We ran r²SCAN+rVV10 with HSE06 band edges on Cr on the Zn site (Cr_Zn) in zinc telluride ZnTe [F-43m] (remark: this method missed its lab check on levels) and found that its ZPL energy for hole capture by the -1 charge state is 1.26 eV, its reorganization energy for hole capture by the q = -1 defect is 0.12 eV and its PL band width W(300 K) for hole capture by the -1 state is 0.18 eV.

We ran dielectric-dependent range-separated hybrid r²SCAN on WSe2 (2H, freestanding monolayer, 2% biaxial tension) with Nb in place of one W atom (remark: such values missed their lab check) and found that its acceptor ionization energy (0/−) is 0.81 eV, its transition level ε(0/−) measured down from the CBM is 1.47 eV and its CTL (0/-1) w.r.t. vacuum is -5.03 eV.

We ran r²SCAN on r²SCAN+rVV10 geometries on a theta-Al2O3 (100) slab model (space group C2/m, 6 cation layers, no substrate) (hkl for a 11.8 × 2.9 × 5.6 Å cell, adsorbate-free, in-plane cell optimized, areas quoted as cleaved) (remark: not checked against measurements) and found that its specific surface energy (mean of both faces) is 0.78 J/m², its energy relative to the bulk α (corundum, R-3c) phase is 185.9 meV per cation, its energy of the crystal that it was cut from relative to the bulk α (corundum, R-3c) phase is 54.6 meV per cation and its size of the vacuum-level shift from one face to the other is 0.00 eV.

We ran transition-state theory on r²SCAN+rVV10 on the reaction Ge-H* + aniline → Ge-NHPh* + H2 on Si0.5Ge0.5(100), with OH on each dimer's Si and H on its Ge, on alternate sides of the row (1.22 nm² cell, gas at 10 Pa) (remark: this method missed its lab check on sticking probabilities; one random arrangement of the alloy; with estimated vibrations) and found that its log10 of the forward prefactor in s⁻¹ at 250 °C, with the adsorbed state as the initial state is 12.0 and its log10 of the surface reaction rate constant relative to the adsorbed state, k in s⁻¹, T = 250 °C is -4.3.

When an O atom (bonded to C and Al; one of 3 alike) of gaseous triethoxoaluminium (Al(OEt)3) (isolated-molecule calculation) is calculated with r²SCAN on r²SCAN+rVV10 geometries, the net Bader charge of the oxygen atom in the ground state is -1.40 e and the q_Bader(O) with the core hole (hole charge included) is -0.77 e.

We ran PBE0-D3(BJ)//ωB97X-D3(BJ) on gaseous Pt(cod) (name: (1,5-cyclooctadiene)platinum) (remark: not checked against measurements) and found that its vertical ionization energy is 7.50 eV, its first adiabatic ionization energy is 5.84 eV, its EA_v is 0.62 eV, its EA_ad is 0.67 eV and its vertical detachment energy (VDE) of the anion is 0.67 eV.

We ran ωB97M-V//ωB97X-D3(BJ) on the gas-phase dissociation ZnMeI⁻ → ZnMe + I⁻ (remark: not checked against measurements) and found that its dissociation energy D_0 is 0.87 eV.

We ran HSE06 on Y on the In site (Y_In) in bixbyite In2O3 [Ia-3] (lowest formation energy configuration for each q) (remark: not checked against measurements) and found that its change in defect formation energy at -1.5% volumetric strain under hydrostatic deformation, charge state 0 is 75 meV, its change in defect formation energy at +1.5% volumetric strain under hydrostatic deformation, charge state 0 is -72 meV, its formation energy shift for q = 0 under -2% in-plane biaxial strain on (001), energetically preferred orientation is 86 meV, its formation energy shift for q = 0 under +2% in-plane biaxial strain on (001), energetically preferred orientation is -116 meV, its strain-induced shift in formation energy for the lowest-energy defect orientation, uniaxial stress along [110], -1% strain, q = 0 is -1 meV and its strain-induced shift in formation energy for the lowest-energy defect orientation, uniaxial stress along [110], +1% strain, q = 0 is -32 meV.

When an O atom (bonded to 3 In; to 3 In and 1 Zn without the defect; 2.79 Å from the defect) at interstitial H (charge -1; as H on metal; nearest metals Zn at 1.6 Å, In at 1.8 Å, In at 3.0 Å, Ga at 3.2 Å and In at 3.2 Å) in a-In–Ga–Zn–O with cation ratio In:Ga:Zn = 4:1:1 is calculated with LAK on r²SCAN geometries (remark: such values missed their lab check; a learned potential made the glass; usually not the lowest form at this charge), the oxygen-17 quadrupolar coupling C_Q is 4.32 MHz.

We ran transition-state theory on r²SCAN+rVV10 on the etch step (*O)3SiF + HF(g) + MeOH(g) → (*O)2SiF2 + *OH + CH3OH(g) (HF breaking the Si-O back bond, with MeOH as the proton's relay) on α-cristobalite SiO2(101) surface with 4.9 single silanols/nm² (lateral cell size: 1.63 nm²) (remark: this method missed its lab check on barriers; the products lie above the transition state) and found that its log10 of the rate constant in s⁻¹ for reaction from the adsorbed state at 25 °C is -12.1, its log10 of the rate constant in s⁻¹ for reaction from the adsorbed state at 250 °C is -1.8 and its log10 of the rate constant in s⁻¹ for reaction from the adsorbed state at 600 °C is 3.7.

When SiH2(NHtBu)2 adsorbed on Ge(100)-(2×1), with one H on each dimer atom (adsorbed without dissociation, 0.39/nm²) is calculated with ωB97M-V//r²SCAN+rVV10 (remark: not checked against measurements), the E_ad (negative values indicate attraction to the surface) is -0.67 eV.

We ran rev-vdW-DF2//r²SCAN+rVV10 on the reaction [C3H6Cl2Si]H* + RuO4 → [C3H6Cl2Si]ORuO2(OH)* at a full inhibitor layer of trichloro(propyl)silane (bound by Si(nPr)Cl3 → SiC3H7Cl2* + Cl*; 2.0 per nm²) on pristine Cu(111) (1.48 nm² periodic slab model) (remark: not checked against measurements; an unconfirmed saddle) and found that its transition-state energy relative to the separated reactants is 0.60 eV and its barrier height measured from the adsorbed state is 1.13 eV.

When an O atom (neighbours Ga at 1.96 Å (which has 5 O), In at 2.05 Å (5 O), In at 2.09 Å (6 O)) in a-In–Ga–Zn–O with cation ratio In:Ga:Zn = 2:3:1 (defect-free, melt-quenched sample 2) is calculated with HSE06 ΔSCF on r²SCAN geometries (remark: not checked against measurements; a learned potential made the glass), the O 1s core-level shift (CLS) from the mean O binding energy in the pristine film is -0.74 eV.

We ran r²SCAN+rVV10//rev-vdW-DF2 on solid Hf(C5Me5)(C6H13N2)(Me)2 (C6H13N2 has SMILES CCN=C(C)[N-]CC) (molecular crystal, space group P212121, 4 formula units per primitive cell) (remark: the same calculation in rev-vdW-DF2 missed its lab check on differences between like compounds) and found that its E_sub (no ZPE or thermal corrections) is 126.1 kJ/mol and its sublimation enthalpy at 298 K from the static energy with a −2RT correction is 121.2 kJ/mol.

When F_O in amorphous In-Ga-Zn-O (In:Ga:Zn = 3:2:1) (O site originally coordinated by Ga (1.97 Å) and three In (2.12, 2.19 and 2.22 Å)) is calculated with HSE06 (relaxed in HSE06) (remark: a learned potential made the glass; not checked against measurements; one site in one model), the ΔE for filling V_O with ½F2 (q = 0 → +1, E_F = E_CBM, negative if favorable) is -4.72 eV and the ΔE for filling V_O with ½F2 (q = +2 → +1, E_F = E_CBM, negative if favorable) is -4.67 eV.

When a N-on-Si antisite (N_Si) in β-Si3N4 (charge -2, spin 1/2, about C1 symmetry, nucleus: N with 1 N at 1.43 Å and 2 Si at 1.73 to 1.78 Å, 1.43 Å from the atom with the most spin) is calculated with PBEsol on HSE06 geometries, the a_iso(¹⁴N) is -3.70 MHz, the dipolar hyperfine coupling T of ¹⁴N (A∥ = A_iso + 2T) is 3.80 MHz, the ¹⁴N nuclear quadrupole coupling constant is 3.86 MHz and the local spin population from Voronoi analysis is 0.075 electrons.

We ran HSE06 + Boltzmann transport with a constant mean free path on CaRu2P2 [I4/mmm] (r2SCAN structure) (remark: not checked against measurements) and found that its orbital MR (B ⊥ I, Bλ = 100 T nm, three-axis average) is 0.34 %, its orbital MR (B ⊥ I, Bλ = 1000 T nm, three-axis average) is 14 %, its orbital magnetoresistance with field parallel to current (average of three axes, B times mean free path = 100 T nm) is 0.14 % and its orbital magnetoresistance with field parallel to current (average of three axes, B times mean free path = 1000 T nm) is 5.6 %.

When a neutral Ca atom interacting with a neutral Pb atom in vacuum (lowest state identified, spin-unrestricted SCF) is calculated with scalar-relativistic MP2 (remark: unlike r2SCAN's), the net unpaired electron count at an internuclear distance of 1 Å is 0.00.

When Co on the Si site (Co_Si) in 4H-SiC (hexagonal Si site, spin moment 1 μB in charge state 0 and 2 μB in charge state -1, metastable in charge state -1) is calculated with DD-r²SCAN (remark: such values missed their lab check), the free-to-bound emission linewidth at 0 K (electron capture in charge state 0) is 0.39 eV and the PL band width W(0 K) for hole capture by the -1 state is 0.36 eV.

When an isolated pair of neutral O and Mn atoms (lowest electronic state found, head-on collision, by centre-of-mass energy) is calculated with scalar-relativistic CCSD(T) (remark: not checked against measurements), the r_min at 1000 eV is 0.3723 Å and the r_min at 3000 eV is 0.231 Å.

We ran r2SCAN on an O atom (bonded to 2 In and 2 Zn; 3.43 Å from the defect) at an O vacancy holding one H (charge -1; as H on metal; the missing O was bonded to 3 In and 1 Ga; nearest metals Ga at 1.6 Å, In at 2.2 Å, In at 2.4 Å, In at 2.5 Å and Ga at 3.4 Å) in a-In–Ga–Zn–O with cation ratio In:Ga:Zn = 2:1:2 (remark: not checked against measurements; a learned potential made the glass; the structure isn't a minimum in HSE06; it may ionize in a larger cell; metals trap two of the electrons, and in HSE06 such forms are almost never as stable as charge +1; without the cell's charged background, about 0.2 eV higher per unit of positive charge; with the core hole its sign may differ) and found that its O 1s binding energy shift in the initial-state approximation, relative to the O mean in the pristine film is 0.20 eV and its defect-induced initial-state shift in the O 1s binding energy of the same atom is 0.06 eV.

We ran DD-PBE0 on HSE06 geometries on Sb on the Hf site (Sb_Hf) in hafnium zirconium oxide HfZrO4 [Pc] (polar orthorhombic phase, Hf and Zr in alternate (001) planes, charge -2, spin 1/2, about C1 symmetry, nucleus: Zr with 7 O at 2.13 to 2.35 Å, with the most spin) (remark: hardly checked against measurements for such a metal; this charge is never the stable one; a lower, rearranged state exists; the orbital term is left out, and may be large; the isotropic part lacks core polarization) and found that its anisotropic component (A∥ − A_iso)/2 of the ⁹¹Zr hyperfine tensor is -8.61 MHz.

When a vacuum-separated HfO2 (110) slab containing 8 cation layers and constructed from the monoclinic structure (space group P21/c) (under +1.5% biaxial strain, clean surfaces) is calculated with r²SCAN+rVV10 (remark: not checked against measurements), the specific surface energy (mean of both faces, relative to the equally strained crystal) is 1.84 J/m², the E − E_bulk(monoclinic P21/c, unstrained) is 577.4 meV per cation, the energy of the bulk counterpart under the same strain above the strain-free bulk P21/c phase is 17.5 meV per cation and the size of the vacuum-level shift from one face to the other is 0.00 eV.

When polar orthorhombic (Pca21) Hf0.5Zr0.5O2 with Ti on 6.25% of the cation sites (clamped to the polar phase's (111) plane at 0% biaxial strain, in its own lowest orientation, one quasi-random Hf15Zr15Ti2O64 cell) is calculated with r²SCAN+rVV10 (remark: not checked against measurements), the energy difference from the polar Pca2_1 film, E − E_film(Pca2_1) is 0.0 meV per formula unit.

We ran PW6B95-D3(BJ)//ωB97X-D3(BJ) (ωB97X-V for some structures) on the post-reaction complex of the ligand exchange WOF4 + Al(CH3)3 → WO(CH3)F3 + Al(CH3)2F in the gas phase (multiplicity = 1) (remark: not checked against measurements) and found that its enthalpy change from the free reactants at 298 K is -187.1 kJ/mol.

We ran r²SCAN+rVV10 on a Cl atom (no bond to the surface; accepting 5 H bonds from N) of reacted HCl (split into Cl (with no bond to the surface) and H (on N)) on AlN(10-10) with one NH2 adsorbed at each top-layer Al site and one H at each top-layer N site (adsorbed at a surface density of 1.08 × 10¹⁴ per cm²) (remark: other products may be lower) and found that its d_min(H···A) for H-bonds accepted from N is 2.06 Å and its height h above the top non-H atom of the adsorbate-free slab is 1.1 Å.

We ran harmonic transition-state theory on r²SCAN+rVV10//rev-vdW-DF2 on Al(N(CH3)2)3* + TaBr5* → Al(N(CH3)2)3Br* + TaBr4* on the Al-terminated Al3Ta(110) surface (remark: the same calculation in rev-vdW-DF2 missed its lab check on barriers) and found that its log10 of the forward rate constant in s⁻¹ at 200 °C, per site at unit coverages is -0.1, its log10 of the forward rate constant in s⁻¹ at 300 °C, per site at unit coverages is 2.3, its log10 of the forward rate constant in s⁻¹ at 400 °C, per site at unit coverages is 3.9 and its log10 of the reverse rate constant in s⁻¹ at 300 °C, per site at unit coverages is -1.6.

When the initial uptake of (cyclopentadienyl)trimethoxohafnium with no inhibitor on NH2/NH-terminated a-Si3N4 (4.3 and 4.3 nm⁻², respectively) versus OH-terminated a-SiO2 (4.1 nm⁻²) (gas-phase precursor at a pressure of 10 Pa) is calculated with transition-state theory on ωB97M-V//r²SCAN+rVV10 (no better than guessing on published processes) (remark: r2SCAN+rVV10 missed its lab check on sticking probabilities; first steps on ideal surfaces, not a film's selectivity; one patch of a glass that a learned potential made; the slab has a lower form; this approach missed its lab check on selectivity), the lg of the rate of uptake on Si3N4 divided by the rate of uptake on SiO2, T = 150 °C is -2.5, the lg of the rate of uptake on Si3N4 divided by the rate of uptake on SiO2, T = 250 °C is -3.6 and the lg of the rate of uptake on Si3N4 divided by the rate of uptake on SiO2, T = 350 °C is -3.6.

When Ag on Co's site in fluorite-type CoSi2 [Fm-3m] is calculated with r2SCAN (remark: not checked against measurements), the Ω_rel is 11.7 Å³, the slope of the defect formation energy versus biaxial strain in the (001) plane (tensile positive) is -115 meV/% and the strain derivative of the defect formation energy under uniaxial tension along [100] is -36 meV/%.

When interstitial H in amorphous In-Ga-Zn-O with an In:Ga:Zn atomic ratio of 2:1:3 (162-atom supercell, sample 4, E_F at the CBM, referenced to ½H2) is calculated with HSE06 (remark: a learned potential made the glass; not checked against measurements; the trap may ionise in a larger cell), the lowest formation energy over all sites for a hydroxyl next to two trapped electrons at charge -1 is 0.10 eV.

We ran r²SCAN+rVV10 on wurtzite AlN with 4.17% Ca and 4.17% Zr on the cation sublattice (no applied stress, one SQS realization with cell contents Al44Ca2Zr2N48) (remark: not checked against measurements) and found that its cell parameter a is 3.156 Å and its lattice constant c is 5.007 Å.

When a bilayer of α-In2Se3 (fourfold side up) on α-In2Se3 (fourfold side down) sliding from AbBcA BaCcB to AbBcA CbAaC stacking (at +4% biaxial strain, sites lettered from the bottom, anions in capitals) is calculated with rev-vdW-DF2 (remark: not checked against measurements), the cell parameter a (kept at the isolated-layer value, including the applied strain) is 4.219 Å, the 2D elastic stiffness c11 (single layer) is 49.0 N/m and the 2D elastic stiffness c12 (single layer) is 18.3 N/m.